{"formula": "monoclinic TiV3Co4Si4", "sg": "Pm", "case": "-0.8% axial strain in the [100] direction", "xc": "GGA-PBEsol", "longest distance from Si to its first shell of neighbours [Å]": 2.576, "mean transverse strain [%]": 0.236}
{"formula": "Hf3Co4Ni2Si6", "sg": "F222", "xc": "GGA-PBEsol", "longest distance from Si to its first shell of neighbours [Å]": 2.311}
{"formula": "monoclinic ordered Zr0.5Ti0.5Si0.5Ge0.5", "sg": "Pm", "case": "pressure: 12 GPa", "xc": "DFT-LDA", "longest distance from Si to its first shell of neighbours [Å]": 2.837, "change in volume [%]": -6.644}
{"formula": "Ni4SiGe3", "sg": "Pm", "case": "+2% biaxial strain in the (010) plane", "xc": "GGA-PBE", "longest distance from Si to its first shell of neighbours [Å]": 2.471, "strain normal to the (010) plane [%]": -2.999}
{"formula": "orthorhombic ordered Sn0.25Ge0.5Si0.25O2", "sg": "Pmmm", "xc": "GGA-PBE", "longest distance from Si to its first shell of neighbours [Å]": 1.889}
{"formula": "orthorhombic ordered Sn0.25Ge0.25Si0.5O2", "sg": "Cmm2", "xc": "GGA-PBE", "longest distance from Si to its first shell of neighbours [Å]": 1.923}
{"formula": "orthorhombic ordered NbTi3Si3.5Ge0.5", "sg": "Pmmm", "case": "pressure: 6 GPa", "xc": "r2SCAN meta-GGA", "longest distance from Si to its first shell of neighbours [Å]": 2.906, "change in volume [%]": -4.362}
{"formula": "orthorhombic W2MoSi6", "sg": "C222", "case": "-2.4% equibiaxial strain in (010)", "xc": "DFT-LDA", "longest distance from Si to its first shell of neighbours [Å]": 2.710, "strain normal to the (010) plane [%]": 1.451}
{"formula": "monoclinic WTiSi2", "sg": "Pm", "case": "+0.8% axial strain in the [100] direction", "xc": "GGA-PBEsol", "longest distance from Si to its first shell of neighbours [Å]": 2.659, "mean transverse strain [%]": -0.205}
{"formula": "monoclinic MoCrSi2", "sg": "P21", "case": "-1.6% equibiaxial strain in (001)", "xc": "GGA-PBEsol", "longest distance from Si to its first shell of neighbours [Å]": 3.076, "strain normal to the (001) plane [%]": 1.221}
{"formula": "monoclinic ordered PtPdGe0.5Si1.5", "sg": "Pm", "case": "+0.5% equibiaxial strain in (001)", "xc": "GGA-PBE", "longest distance from Si to its first shell of neighbours [Å]": 2.927, "strain normal to the (001) plane [%]": -0.539}
{"formula": "Pt8Ge3Si5", "sg": "Pm", "case": "+1% biaxial strain in the (001) plane", "xc": "GGA-PBE", "longest distance from Si to its first shell of neighbours [Å]": 2.987, "strain normal to the (001) plane [%]": -1.021}